{"formula": "Co₂RhSc₃(101) slab", "sg": "#123", "case": "slab thickness = 5.9 Å", "xc": "DFT-r2SCAN", "net spin moment [μ_B/atom]": 0.30}
{"formula": "ZnNiY₂", "case": "(110)-oriented film, t ≈ 10 Å, outermost Y atoms replaced with Cu", "xc": "DFT-r2SCAN", "WF [eV]": 4.07}
{"formula": "RuPtAl4", "sg": "R-3m", "case": "(11-20) surface, 8.3 Å film", "xc": "BEEF-vdW", "electronic DOS in a window of about ±0.2 eV centered on the Fermi energy [states/eV per atom]": 0.394}
{"formula": "GaZnPdCa", "sg": "#160", "xc": "SevenNet-0 (machine-learned potential)", "lowest ω_opt(Γ) (< 0 if imaginary) [1/cm]": 53.82}
{"formula": "GaAl4N5", "sg": "Immm", "case": "(001) surface, 14.4 Å film", "xc": "DFT-PBEsol", "computed minimum direct band gap [eV]": 1.117}
{"formula": "Sn₃CuAuCo(101̄0) slab", "sg": "#164", "case": "slab thickness = 7.0 Å", "xc": "DFT-HSE06", "electronic DOS in a window of about ±0.2 eV centered on the Fermi energy [states/eV per atom]": 0.420}
{"formula": "IrNb₃", "sg": "#223", "case": "Lu_Ir, dopant: Lu, 25%", "xc": "DFT (LDA)", "electronic DOS in a window of about ±0.4 eV centered on the Fermi energy [states/eV per atom]": 0.906}
{"formula": "Ca₅As₃", "sg": "#193", "xc": "DFT-PBEsol", "electronic DOS in a window of about ±0.4 eV centered on the Fermi energy [states/eV per atom]": 0.266}
{"formula": "PtSn₂NbS₈", "sg": "#10", "case": "nanosheet, 1L", "xc": "r2SCAN+D3(BJ)+SOC", "E_form [eV/atom]": -0.59}
{"formula": "Co5GaAl4", "sg": "P4/mmm", "xc": "DFT-HSE06", "electronic DOS in a window of about ±0.2 eV centered on the Fermi energy [states/eV per atom]": 0.231}
{"formula": "hafnium germanate (HfGeO₄)", "sg": "#18", "case": "(001) facet, slab thickness = 11.0 Å", "xc": "DFT (LDA)", "remark": "doubtful: it includes the strain energy of another functional's geometry", "surface energy σ [J/m^2]": 3.38}
{"formula": "USb", "sg": "Pm-3m", "case": "Bi substituting for Sb, 1 in 16", "xc": "PET-OMat-S (machine-learned potential)", "energy of substitution [eV]": 0.70}
{"formula": "Hf₂Y₂N₃(001) slab", "sg": "#12", "case": "slab thickness = 5.5 Å", "xc": "r2SCAN+SOC", "remark": "doubtful: it includes the strain energy of another functional's geometry", "surface energy σ [J/m^2]": 1.87}
{"formula": "Ni₂IrHf₅", "sg": "#69", "case": "Bᵢ×, supercell size: 32 atoms", "xc": "DFT-r2SCAN", "maximum displacement of a host atom from its unrelaxed position [angstrom]": 0.457}
{"formula": "CoIr₆Ru₅", "sg": "#71", "xc": "PBEsol+DMFT", "largest lasting magnetic moment of any d shell in the paramagnetic regime [μ_B]": 0.491, "largest instantaneous d-shell magnetic moment [μ_B]": 1.598, "quasi-particle mass in units of the bare band mass": 1.230}
{"formula": "Au₂MgF₈", "sg": "#12", "case": "nanosheet, 1L", "xc": "r2SCAN+D3(BJ)", "EA [eV]": 6.00}